Calculated properties

PBEsol gives CdZr$_{3}$N [Pmmm, No. 47] a lowest zone-centre optic mode frequency (negative when imaginary) of 91.18 cm⁻¹, a λ of 0.388 and an electronic mean free path ℓ at 300 K of 4.671 nm.